First-principles data

compound	space group	theory	mean atomic volume [Å3/atom]
BaBiCl (barium bismuth chloride)	I4/mmm	r2SCAN+rVV10	33